Computed values

| crystal | space group | system | functional | remark | result |
|---|---|---|---|---|---|
| Ge3Si3N8 | R3 | +1% uniaxial strain along [0001] | PBE | doubtful | hole mass (harmonic mean over directions) 1.374 m_e |
| D0a TaNi3 | - | ε_[001] = +0.5%, uniaxial | SevenNet-0 (machine-learned potential) | - | energy relative to the unstrained cell 0.148 meV/atom; uniaxial stress, positive in tension 0.787 GPa |
| CuAl5 | P-3m1 | ε_[0001] = -1.5%, uniaxial | PBEsol | - | density of states within about 0.4 eV of the Fermi level 0.361 states/eV per atom; uniaxial stress, positive in tension -1.742 GPa |
| CdZnSSe | P3m1 | (0001) in-plane biaxial strain of +1% | PBE | - | lattice constant a 4.126 Å; lattice constant c 6.775 Å; density 4.802 g/cm³; mean distance to the nearest neighbour 2.493 Å; shortest distance from Zn to its first shell of neighbours 2.471 Å; longest distance from Zn to its first shell of neighbours 2.476 Å |
| InGaSeTe | - | sheet, +2.4% biaxial strain in its plane | AM05 | - | hole mass (harmonic mean over directions) 0.223 m_e; energy relative to the unstrained cell 7.744 meV/atom; mean in-plane stress, positive in tension 1.362 N/m |
| CsCl-type CaPd | - | - | PBE | doubtful | mean Fermi velocity 6.517 10⁵ m/s |
| Sr3NbTi2O9 | P4/mmm | - | MACE-MPA-0 (machine-learned potential) | without LO-TO splitting | highest zone-center phonon frequency 578 cm-1 |
| HgNiAs2O7 | C2/c | - | r2SCAN | - | largest spin moment on one atom 1.710 μB |